Cd2In3MnS8 [R-3m], on the lattice of Mg2In3MnS8 | r2SCAN | average nearest-neighbor distance ⟨dNN⟩ 2.505 Å | Cd-site bond length averaged over the 4 nearest neighbours 2.503 Å
cubic BaTiO3 [Pm-3m], +1.5% shear strain between [001] and [110] | PBEsol | lowest zone-center optical phonon frequency (negative if imaginary) -180.7 cm-1 | average high-frequency dielectric constant 6.769 | isotropically averaged refractive index n(λ → ∞) 2.602; vs experiment: unstrained BaTiO3 (P4mm): electronic permittivity 5.76 (square of refractive index); unstrained BaTiO3 (cubic, Pm-3m): refractive index 2.4 (single crystal, approximate, above Curie point, interferometry)
AgAlSe4Sn [I-4] | HSE06 | average volume per atom 28 Å3/atom
CCr2Ni2 [R-3m], keeping the Cr2Rh2C lattice | r2SCAN | average nearest-neighbor distance ⟨dNN⟩ 2.238 Å | Ni-site bond length averaged over the 12 nearest neighbours 2.677 Å
corundum-type indium(III) oxide [R-3c], +2.25% [0001]/[1-100] shear strain | HSE06 (remark: doubtful: the differences between the cells may be largely numerical noise or rounding) | electron effective mass m* 0.21 m_e; vs experiment: unstrained In2O3 (Ia-3): electron mass 0.3 m_e (crystalline)
Cs2F6NaZn [Fm-3m], -0.5% isotropic strain within the (111) plane | PBEsol (remark: doubtful: the average over energy may be far from the value at the Fermi level itself, and can even change the other way) | electronic DOS in a window of about ±0.2 eV centered on the Fermi energy 0.951 states/eV per atom
CuS6Y3 [P-1] | HSE06 | computed Eg 0.7 eV
CrPt6Au [P4/mmm], no spin | mBEEF | electronic DOS in a window of about ±0.4 eV centered on the Fermi energy 1.183 states/eV per atom